Simulation summary

With harmonic transition-state theory on RPBE//rev-vdW-DF2, we obtain for the elementary step RuHCl3* + * → RuCl3* + H* on Ru(0001) a decadic logarithm of the forward rate coefficient in s⁻¹ at 200 °C of 9.4, a decadic logarithm of the forward rate coefficient in s⁻¹ at 300 °C of 10.3, a decadic logarithm of the forward rate coefficient in s⁻¹ at 400 °C of 10.8 and a log₁₀(k_−1/s⁻¹), reverse step, per site with θ = 1 for each reacting adsorbate, T = 300 °C of 10.7. Calculations on CH3N(C)CH2CH2N(CH3)CH3(a) → CH3N(C)CH2CH2N(CH2)CH3(a) + H(a) on NiAl(110)-Al/Ni with harmonic transition-state theory on RPBE//rev-vdW-DF2 yield a decadic logarithm of the forward rate coefficient in s⁻¹ at 200 °C of -3.7, a decadic logarithm of the forward rate coefficient in s⁻¹ at 300 °C of -0.9, a decadic logarithm of the forward rate coefficient in s⁻¹ at 400 °C of 1.2 and a log₁₀(k_−1/s⁻¹), reverse step, per site with θ = 1 for each reacting adsorbate, T = 300 °C of 4.6. With harmonic transition-state theory on r2SCAN+rVV10//rev-vdW-DF2, we obtain for B–hfac bond cleavage on Rh(111) (BOC(CF3)(CHC(CF3)(O))* → hfac* + B*) (hfac: hexafluoroacetylacetonate) (remark: the same calculation in rev-vdW-DF2 missed its lab check on barriers; the slab's lower magnetic state isn't used) a decadic logarithm of the forward rate coefficient in s⁻¹ at 200 °C of -3.0, a decadic logarithm of the forward rate coefficient in s⁻¹ at 300 °C of -0.3, a decadic logarithm of the forward rate coefficient in s⁻¹ at 400 °C of 1.7 and a log₁₀(k_−1/s⁻¹), reverse step, per site with θ = 1 for each reacting adsorbate, T = 300 °C of 6.3. Calculations on the reaction CHNH* → CH* + NH* on Si/Ti-terminated C54-TiSi2(131) (axes a < b < c) with harmonic transition-state theory on RPBE//rev-vdW-DF2 yield a decadic logarithm of the forward rate coefficient in s⁻¹ at 200 °C of 0.9, a decadic logarithm of the forward rate coefficient in s⁻¹ at 300 °C of 3.1, a decadic logarithm of the forward rate coefficient in s⁻¹ at 400 °C of 4.7 and a log₁₀(k_−1/s⁻¹), reverse step, per site with θ = 1 for each reacting adsorbate, T = 300 °C of -6.0. Calculations on the reaction Al(N(CH3)2)3Cl* → Al(N(CH3)2)2Cl* + N(CH3)2* on Al-terminated γ-TiAl(110) with harmonic transition-state theory on optB88-vdW//rev-vdW-DF2 (remark: the same calculation in rev-vdW-DF2 missed its lab check on barriers) yield a decadic logarithm of the forward rate coefficient in s⁻¹ at 200 °C of 6.8, a decadic logarithm of the forward rate coefficient in s⁻¹ at 300 °C of 7.9, a decadic logarithm of the forward rate coefficient in s⁻¹ at 400 °C of 8.6 and a log₁₀(k_−1/s⁻¹), reverse step, per site with θ = 1 for each reacting adsorbate, T = 300 °C of 2.9. With harmonic transition-state theory on r2SCAN+rVV10//rev-vdW-DF2, we obtain for splitting of chemisorbed SiHBr into adsorbed SiBr and a hydrogen adatom on Si-terminated TaSi2(10-12) (remark: the same calculation in rev-vdW-DF2 missed its lab check on barriers; the surface itself rearranges) a decadic logarithm of the forward rate coefficient in s⁻¹ at 200 °C of 12.7, a decadic logarithm of the forward rate coefficient in s⁻¹ at 300 °C of 12.8 and a decadic logarithm of the forward rate coefficient in s⁻¹ at 400 °C of 12.9. With harmonic transition-state theory on rev-vdW-DF2, we obtain for splitting of chemisorbed SiH3F into adsorbed SiH2F and a hydrogen adatom on Si-terminated NiSi2(111) (remark: this method missed its lab check on barriers) a decadic logarithm of the forward rate coefficient in s⁻¹ at 200 °C of 4.7, a decadic logarithm of the forward rate coefficient in s⁻¹ at 300 °C of 6.0, a decadic logarithm of the forward rate coefficient in s⁻¹ at 400 °C of 6.8, a log₁₀(k_−1/s⁻¹), reverse step, per site with θ = 1 for each reacting adsorbate, T = 300 °C of 0.9 and a log10 of the reaction probability per gas-surface collision at 300 °C of -7.0. Calculations on splitting of chemisorbed SiHI into adsorbed SiI and a hydrogen adatom on Si-terminated Mo3Si(110) with harmonic transition-state theory on RPBE//rev-vdW-DF2 yield a decadic logarithm of the forward rate coefficient in s⁻¹ at 200 °C of 11.8, a decadic logarithm of the forward rate coefficient in s⁻¹ at 300 °C of 12.0 and a decadic logarithm of the forward rate coefficient in s⁻¹ at 400 °C of 12.2. With harmonic transition-state theory on RPBE//rev-vdW-DF2, we obtain for splitting of chemisorbed AlH(CH3)I into adsorbed Al(CH3)I and a hydrogen adatom on Al-terminated Al3Ta(110) a decadic logarithm of the forward rate coefficient in s⁻¹ at 200 °C of 7.2, a decadic logarithm of the forward rate coefficient in s⁻¹ at 300 °C of 8.4, a decadic logarithm of the forward rate coefficient in s⁻¹ at 400 °C of 9.2 and a log10 of the reaction probability per gas-surface collision at 300 °C of 0.0. Calculations on the elementary step *Al(CH3)2 + *WO2Cl2 → *Al(CH3)2Cl + *WO2Cl on the W(110) surface with harmonic transition-state theory on RPBE//rev-vdW-DF2 (remark: a pose with a barely broken bond is lower; only an estimate, as no saddle converged) yield a log10 of the forward rate constant in s⁻¹ at 200 °C, per site at unit coverages of 10.4, a log10 of the forward rate constant in s⁻¹ at 300 °C, per site at unit coverages of 10.7 and a log10 of the forward rate constant in s⁻¹ at 400 °C, per site at unit coverages of 10.9. Calculations on the reaction Si2H6* + Cl* → SiH3SiH2* + HCl* on Si-terminated MnP-type RhSi(011) (axes b < a < c) with harmonic transition-state theory on rev-vdW-DF2 (remark: this method missed its lab check on barriers; a lower minimum lies just before the saddle; further bonds break past the saddle) yield a log10 of the forward rate constant in s⁻¹ at 200 °C, per site at unit coverages of 2.5, a log10 of the forward rate constant in s⁻¹ at 300 °C, per site at unit coverages of 4.3 and a log10 of the forward rate constant in s⁻¹ at 400 °C, per site at unit coverages of 5.6. Calculations on the reaction Ta(NH3)I2* → Ta(NH2)I2* + H* on N-terminated ε-TaN(10-11) with harmonic transition-state theory on RPBE//rev-vdW-DF2 (remark: the barrier may be too low, as DFT didn't follow the whole path; the barrier may be far too high, as the path may not begin at the reactant's lowest pose) yield a decadic logarithm of the forward rate coefficient in s⁻¹ at 200 °C of 0.7, a decadic logarithm of the forward rate coefficient in s⁻¹ at 300 °C of 2.6, a decadic logarithm of the forward rate coefficient in s⁻¹ at 400 °C of 4.0 and a log₁₀(k_−1/s⁻¹), reverse step, per site with θ = 1 for each reacting adsorbate, T = 300 °C of -6.1. Calculations on the reaction Ti(N(CH3)2)2Cl2* + H* → Ti(N(CH3)2)2Cl* + HCl* on Al-terminated Al3Ti(110) with harmonic transition-state theory on r2SCAN+rVV10//rev-vdW-DF2 (remark: the same calculation in rev-vdW-DF2 missed its lab check on barriers) yield a log10 of the forward rate constant in s⁻¹ at 200 °C, per site at unit coverages of -7.2, a log10 of the forward rate constant in s⁻¹ at 300 °C, per site at unit coverages of -3.6, a log10 of the forward rate constant in s⁻¹ at 400 °C, per site at unit coverages of -1.0 and a log₁₀(k_−1/s⁻¹), reverse step, per site with θ = 1 for each reacting adsorbate, T = 300 °C of 6.6. Calculations on the reaction SiCl3* → SiCl2* + Cl* on Ni-terminated δ-Ni2Si(100) (axes b < a < c) with harmonic transition-state theory on r2SCAN+rVV10//rev-vdW-DF2 (remark: the same calculation in rev-vdW-DF2 missed its lab check on barriers) yield a decadic logarithm of the forward rate coefficient in s⁻¹ at 200 °C of 11.4, a decadic logarithm of the forward rate coefficient in s⁻¹ at 300 °C of 11.6, a decadic logarithm of the forward rate coefficient in s⁻¹ at 400 °C of 11.7 and a log₁₀(k_−1/s⁻¹), reverse step, per site with θ = 1 for each reacting adsorbate, T = 300 °C of 8.7. Calculations on the reaction Co(CO)(NO)* → Co(CO)* + NO* on Co/Si-terminated CoSi2(110) with harmonic transition-state theory on RPBE//rev-vdW-DF2 yield a decadic logarithm of the forward rate coefficient in s⁻¹ at 200 °C of 11.8, a decadic logarithm of the forward rate coefficient in s⁻¹ at 300 °C of 12.0, a decadic logarithm of the forward rate coefficient in s⁻¹ at 400 °C of 12.1 and a log₁₀(k_−1/s⁻¹), reverse step, per site with θ = 1 for each reacting adsorbate, T = 300 °C of -0.2. Calculations on the reaction chain-C6* → CCCCC* + C* on Mo(321) (chain-C6: a chain of bare carbon atoms) with harmonic transition-state theory on optB88-vdW//rev-vdW-DF2 (remark: the same calculation in rev-vdW-DF2 missed its lab check on barriers) yield a decadic logarithm of the forward rate coefficient in s⁻¹ at 200 °C of 1.4, a decadic logarithm of the forward rate coefficient in s⁻¹ at 300 °C of 3.4, a decadic logarithm of the forward rate coefficient in s⁻¹ at 400 °C of 4.8 and a log₁₀(k_−1/s⁻¹), reverse step, per site with θ = 1 for each reacting adsorbate, T = 300 °C of 0.5.